Computed values

Task: estimate the RPBE result for Mo(110) under 1.5% of biaxial tension.
Answer: workfunction 4.38 eV

Task: estimate the PBEsol result for polar orthorhombic (Pca21) Hf0.5Zr0.5O2 with Ge on 6.25% of the cation sites (stress-free, one quasi-random Hf15Zr15Ge2O64 cell) (remark: not checked against measurements).
Answer: mean optical dielectric constant 5.29

Task: estimate the r2SCAN+rVV10 result for a shorted capacitor of tetragonal (P4mm) BaTiO3 (001) between Pt(001) electrodes (17 cation planes thick, ending in TiO2, at -2% biaxial strain, fcc Pt strained to fit the film, abrupt single-domain model, planes counted from the interface that the polarization points away from) (remark: not checked against measurements).
Answer: out-of-plane polar cation–anion displacement δz in cation plane 1 0.08 Å, out-of-plane polar cation–anion displacement δz in cation plane 2 0.16 Å, out-of-plane polar cation–anion displacement δz in cation plane 3 0.17 Å, out-of-plane polar cation–anion displacement δz in cation plane 4 0.16 Å, out-of-plane polar cation–anion displacement δz in cation plane 5 0.17 Å and out-of-plane polar cation–anion displacement δz in cation plane 6 0.15 Å

Task: estimate the ωB97X-D3(BJ) result for the reactant complex of the gas-phase reaction Al(CH3CH(CH3)O)(CH3)2 + Si(NH2)4 → Al(CH3)2(NH2) + Si(NH2)3(OCH(CH3)2) (singlet; second reactant: a molecular model of an amino group; surface modeled: silicon nitride).
Answer: ΔS(298 K, 1 bar) relative to separated reactants -202.8 J/(mol K) and Hirshfeld partial charge summed over the first reactant's atoms -0.25 e

Task: estimate the r2SCAN+rVV10 result for a substrate-free Hf0.5Zr0.5O2 film 6 cation layers thick, cut parallel to the (001) plane of the tetragonal P42/nmc crystal (indexed on a 3.6 × 3.6 × 5.2 Å cell, Hf and Zr in alternate planes, with 1 × (O replaced by NH) on each face per 26 Å² cell) (remark: not checked against measurements).
Answer: average M–NH bond length for surface NH coordinated to 2 cations 2.12 Å, ⟨q_Bader⟩ of μ_2-NH at the surface -1.17 e, mean d(M–O_2c) at the surface 2.01 Å, average q_Bader of surface O bound to 2 cations -1.27 e, mean d(M–O_4c) at the surface 2.23 Å and average q_Bader of surface O bound to 4 cations -1.34 e

Task: estimate the HSE06 result for C_O in HfO2 (Pca21, no. 29) (charge +3, spin 1/2, on the O site with 4 Hf at a mean 2.18 Å, about C1 symmetry, nucleus: C with 2 O at 1.39 Å and 3 Hf at 2.25 to 2.74 Å, part of the defect and with the most spin) (remark: the electron may be partly the host's own).
Answer: smallest-magnitude principal component of the carbon-13 HFC tensor 14.3 MHz, middle principal component of the carbon-13 HFC tensor (ordered by magnitude) 17.8 MHz, A(¹³C) principal value (largest in magnitude) 211 MHz and part of the ¹³C hyperfine constant a_iso due to core-electron spin polarization -73.1 MHz

Q: What does harmonic transition-state theory on optB88-vdW//rev-vdW-DF2 give for the reaction C6H6* → CHCHCHCHCHCH* on Ni(111) (remark: the same calculation in rev-vdW-DF2 missed its lab check on barriers)?
A: The 200 °C forward rate constant, log10(k/s⁻¹) is 0.8, the 300 °C forward rate constant, log10(k/s⁻¹) is 3.0, the 400 °C forward rate constant, log10(k/s⁻¹) is 4.5, the log10 of the reverse rate constant in s⁻¹ at 300 °C is 10.9 and the log10 of the reactive uptake coefficient per gas-surface collision at T = 300 °C is -0.2.

Task: estimate the B2GP-PLYP-D3(BJ)//ωB97X-D3(BJ) result for the gas-phase ion-pair formation e⁻ + W(CF3)F5 → W(CF3)F4⁺ (rearranged) + F⁻ + e⁻ (remark: not checked against measurements).
Answer: 0 K thermochemical threshold energy 10.00 eV

Task: estimate the optB88-vdW//rev-vdW-DF2 result for the reaction Ru(cod)(CO)3* + O* → Ru(CO)3* + cyclo[CH(O)CH2CH2CHCHCH2CH2CH]* on Ru(0001) (cod: 1,5-cyclooctadiene) (remark: the same calculation in rev-vdW-DF2 missed its lab check; a ligand is bound by another atom than usual; the barrier may be too low, as DFT didn't follow the whole path; a much lower path may exist; only an estimate, as no saddle converged).
Answer: barrier height from the separately adsorbed reactants 3.70 eV

Q: What does PBEsol give for BaTiO3 (perovskite, 8 f.u. cell, 1 Sn in place of Ti) (stress-free, space group R3m, pseudocubic axes a ≤ b ≤ c) (remark: the same calculation in PBEsol on the r2SCAN+rVV10 structure missed its lab check)?
A: The aa component of the electronic dielectric tensor is 5.72, the optical dielectric constant along the b axis is 5.72 and the optical dielectric constant along the c axis is 5.72.

Q: What does HSE06 ΔSCF on r2SCAN+rVV10 geometries give for an Al atom (bonded to O and 2 C, and to N of the surface) of intact adsorbed AlMe2(OiPr) on β-Si3N4(0001) surface with 6.0 NH2 and 6.0 NH groups per nm² (coverage 0.67 per nm²) (remark: its lab check passed, but had no case like this; its calibration, in a metal, may not carry over)?
A: The Al 2p3/2 XPS peak position on a binding-energy scale zeroed at the adsorbate-free surface's vacuum level and calibrated with one measured line is 76.55 eV.

Q: What does PBEsol give for centrosymmetric orthorhombic Hf0.5Zr0.5O2 (space group Pbcn) with 6.25% of the cations replaced by Sn and 3.12% of the O sites left vacant without charge compensation (stress-free, one quasi-random Hf15Zr15Sn2O62 cell) (remark: not checked against measurements)?
A: The shortest lattice parameter of the pseudocubic cell is 4.968 Å, the intermediate edge length of the pseudocubic cell is 5.173 Å and the longest pseudocubic axis is 5.632 Å.